calcium chromium nitride Ca8Cr3N8 [C2/m, no. 12]
functional: DFT-r2SCAN
maximum ρλ over the transport axes: 140 ×10⁻¹⁶ Ω m²
degree of spin polarization of the current: 100 %

V5Mn4Fe [P4/mmm]
functional: DFT-r2SCAN
maximum ρλ over the transport axes: 12.7 ×10⁻¹⁶ Ω m²
degree of spin polarization of the current: 63 %

intermetallic Cu5ZnAl2 [P4/mmm, no. 123]
functional: DFT-r2SCAN
maximum ρλ over the transport axes: 9.47 ×10⁻¹⁶ Ω m²

lutetium hafnium hydride LuHfH4 [P4/mmm, no. 123]
functional: DFT-r2SCAN
maximum ρλ over the transport axes: 51.0 ×10⁻¹⁶ Ω m²

Sr2YPd4Ge3 [P-4m2]
functional: DFT-r2SCAN
maximum ρλ over the transport axes: 47.5 ×10⁻¹⁶ Ω m²

intermetallic CoRhIr [P3m1, no. 156]
functional: DFT-r2SCAN
maximum ρλ over the transport axes: 11.9 ×10⁻¹⁶ Ω m²

scandium magnesium nitride Sc3MgN [Cm, no. 8]
functional: DFT-r2SCAN
maximum ρλ over the transport axes: 73.5 ×10⁻¹⁶ Ω m²
degree of spin polarization of the current: -6 %

Mg4IrGe [C2/c]
functional: DFT-r2SCAN
maximum ρλ over the transport axes: 24.7 ×10⁻¹⁶ Ω m²

gold tin germanide Au7Sn2Ge2 [C2/m, no. 12]
functional: DFT-r2SCAN
maximum ρλ over the transport axes: 23.6 ×10⁻¹⁶ Ω m²

palladium silver arsenide Pd2AgAs [P4/mmm, no. 123]
functional: DFT-r2SCAN
maximum ρλ over the transport axes: 14.4 ×10⁻¹⁶ Ω m²

intermetallic SrIrPtAl5 [Imm2, no. 44]
functional: DFT-r2SCAN
maximum ρλ over the transport axes: 20.7 ×10⁻¹⁶ Ω m²

LaScRh [P4/nmm]
functional: DFT-r2SCAN
maximum ρλ over the transport axes: 13.8 ×10⁻¹⁶ Ω m²

calcium zinc silicide Ca3Zn3Si [C2/m, no. 12]
functional: DFT-r2SCAN
maximum ρλ over the transport axes: 48.2 ×10⁻¹⁶ Ω m²

intermetallic Ba2Zn4Sn3Bi [P-4m2, no. 115]
functional: DFT-r2SCAN
maximum ρλ over the transport axes: 143 ×10⁻¹⁶ Ω m²

intermetallic CuIn2 [C2/c, no. 15]
functional: DFT-r2SCAN
maximum ρλ over the transport axes: 8.63 ×10⁻¹⁶ Ω m²

cerium gold antimonide CeAuSb2 [P4/nmm, no. 129]
functional: r2SCAN+rVV10
maximum ρλ over the transport axes: 79.1 ×10⁻¹⁶ Ω m²